Simulation summary

formula & system & functional & remark & energy of reaction with all species adsorbed separately [eV] \\
\hline
SiI$_{2}$OC(CH$_{3}$)(CHC(CH$_{3}$)(O))* → acac* + SiI$_{2}$* step on NiSi(010) (Ni/Si termination, axes b < a < c) & acac: acetylacetonate & r2SCAN+rVV10//rev-vdW-DF2 & not checked against measurements & -1.06 \\